Compound & Symmetry & System & Functional & Remark & Result \\
\hline
hexagonal Re & P6$_{3}$/mmc & freestanding 1.9-nm-thick (10$\bar{1}$1)-oriented thin film, 18 atomic layers, both faces Re-terminated and cut 0.35 Å above the next layer, 300 K, current along [1-210] & PBEsol + non-self-consistent spin-orbit coupling on rescaled r2SCAN geometries & not checked against measurements & width-normalized ballistic conductance 20.0 G₀/nm; Sharvin conductance per unit area 0.819 ×10¹⁵ S/m²; ballistic conductance per area normalized to the bulk value 0.842; conductivity normalised by its bulk value at the same constant τ 0.602 \\
tetragonal NbP & I4$_{1}$md & freestanding 0.67-nm-thick (100)-oriented thin film, 4 atomic layers, with 2.6 N atoms/nm² adsorbed in an ordered layer on the top face, 300 K, current along [010] & PBEsol on rescaled r2SCAN geometries & not checked against measurements; functionals differ widely on its moments & width-normalized ballistic conductance 4.05 G₀/nm; Sharvin conductance per unit area 0.472 ×10¹⁵ S/m²; ballistic conductance per area normalized to the bulk value 7.33; conductivity normalised by its bulk value at the same constant τ 3.14; ballistic conductance ratio G/G$_{clean}$ (same crystallographic direction) 0.973 \\
trigonal Ta$_{2}$N & P$\bar{3}$m1 & freestanding 0.49-nm-thick (0001)-oriented thin film, 3 atomic layers, both faces Ta-terminated and cut 1.26 Å above the next N layer, 300 K, current along [11-20] & PBEsol on rescaled r2SCAN geometries & not checked against measurements & width-normalized ballistic conductance 5.54 G₀/nm; Sharvin conductance per unit area 0.881 ×10¹⁵ S/m²; ballistic conductance per area normalized to the bulk value 1.27; conductivity normalised by its bulk value at the same constant τ 1.22 \\
hexagonal Ti & P6$_{3}$/mmc & freestanding 0.76-nm-thick (10$\bar{1}$0)-oriented thin film, 6 atomic layers, both faces Ti-terminated and cut 0.85 Å above the next layer, 300 K, current along [0001] & PBEsol on rescaled r2SCAN geometries & not checked against measurements; a lower magnetic state may have been missed; the relaxation wasn't fully converged; functionals differ widely on its moments & width-normalized ballistic conductance 7.32 G₀/nm; Sharvin conductance per unit area 0.752 ×10¹⁵ S/m²; ballistic conductance per area normalized to the bulk value 1.02; conductivity normalised by its bulk value at the same constant τ 0.685; majority-spin ballistic conductance fraction G$_{maj}$/(G$_{maj}$ + G$_{min}$) 56 % \\